DFT results

| formula | space group | theory | average QTAIM atomic volume of La [Å^3] | average QTAIM atomic volume of Mg [Å^3] | average QTAIM atomic volume of Ag [Å^3] |
|---|---|---|---|---|---|
| Ag2Mg7La3 | #166 | r²SCAN | 30.7 | 18.2 | 44.7 |